## PbGe2Br6 [C2/m]
DFT (r2SCAN) results
average electronic part of the relative permittivity: 2.913
orientationally averaged refractive index in the long-wavelength limit: 1.707

## tin disulfide [No. 33]
DFT (PBEsol) results
average electronic part of the relative permittivity: 6.105
orientationally averaged refractive index in the long-wavelength limit: 2.471
experiment: SnS2 (P-3m1): electronic permittivity = 5.7 (along c, infrared reflectivity), refractive index = 2.85 (at 589 nm, middle principal value)

## Be$_2$Cd$_3$S$_3$Se$_2$ [No. 160]
DFT (r2SCAN) results
remark: doubtful
average electronic part of the relative permittivity: 5.803
orientationally averaged refractive index in the long-wavelength limit: 2.409

## V$_2$MoO$_8$ (vanadium molybdenum oxide) [No. 35], -2.25% uniaxial strain along [010]
DFT (PBEsol) results
remark: doubtful
average electronic part of the relative permittivity: 6.176
orientationally averaged refractive index in the long-wavelength limit: 2.485

## In$_2$GaAlSe$_4$ (indium gallium aluminum selenide) [No. 5], +4.5% biaxial strain in the (001) plane, other dimensions held
DFT (PBEsol) results
average electronic part of the relative permittivity: 9.376
orientationally averaged refractive index in the long-wavelength limit: 3.062

## tricopper arsenide [No. 221]
r2SCAN+D3(BJ) results
remark: doubtful
average electronic part of the relative permittivity: 7.835
orientationally averaged refractive index in the long-wavelength limit: 2.799

## pyrite platinum pernitride, +2.4% biaxial strain in the (001) plane
DFT (r2SCAN) results
remark: doubtful
average electronic part of the relative permittivity: 21.41
orientationally averaged refractive index in the long-wavelength limit: 4.628

## AlGa$_3$GeO$_8$ [No. 8]
DFT (r2SCAN) results
average electronic part of the relative permittivity: 3.466
orientationally averaged refractive index in the long-wavelength limit: 1.862

## ZnCdHfO$_4$ (zinc cadmium hafnium oxide) [No. 38]
DFT (r2SCAN) results
average electronic part of the relative permittivity: 4.420
orientationally averaged refractive index in the long-wavelength limit: 2.102

## MgY$_2$SiO$_6$ [No. 87]
r2SCAN+D3(BJ)-ATM results
average electronic part of the relative permittivity: 4.006
orientationally averaged refractive index in the long-wavelength limit: 2.002
birefringence Δn (n$_e$ − n$_o$): 0.098

## RbInSnBr$_6$ (rubidium indium tin bromide) [No. 149]
DFT (PBEsol) results
average electronic part of the relative permittivity: 3.566
orientationally averaged refractive index in the long-wavelength limit: 1.888

## RbAlBr$_3$Cl$_3$ [No. 1]
DFT (r2SCAN) results
average electronic part of the relative permittivity: 2.710
orientationally averaged refractive index in the long-wavelength limit: 1.646